First-principles data

Crystal, Case, Theory, Remark, Sole stable charge state within the In0.5Ga0.5As band gap [e]
an As vacancy near the interface of Al2O3 on As-terminated In0.5Ga0.5As(001), "9.7 Å into the In0.5Ga0.5As from interface 1, the upper As-terminated (001) face of In0.5Ga0.5As against Al2O3, at a site bonded to 2 Ga + 2 In", HISS, one site in one model; shallow levels aren't counted, 1
interstitial H near the pseudomorphic In0.5Ga0.5As/InP(001) interface, "distance 7.0 Å into InP from interface 1, bonding: 1 P at q = +1, 1 In at q = -1", HISS, one site in one model; shallow levels aren't counted; its depth differs with its charge, 1